Calculated properties

AlP(111)A on GaP(111)B, fit 3 / r2SCAN+rVV10 / work of separation (WoS) 3.03 J/m² / minimum distance across the interface 2.35 Å / interfacial dipole step Δ_dip -0.63 eV
Fm-3m NiO(100) on Cmcm SnSe(010) / r2SCAN+rVV10 / work of interfacial separation 1.00 J/m² / minimum interfacial distance 2.67 Å / interface dipole (ID) 0.58 eV
RuSi(110) (caesium chloride type)–Cr(110) interface / r2SCAN+rVV10 / work of separation (WoS) 4.53 J/m² / work of adhesion (lesser of the work of separation and twice the metal surface energy) 4.53 J/m² / wetting angle θ 64 degrees / interface distance d_int 2.10 Å
Nb(110) on BaSiN2(010) / r2SCAN+rVV10 (remark: this method failed a lab check: work of separation) / work of interfacial separation 0.65 J/m²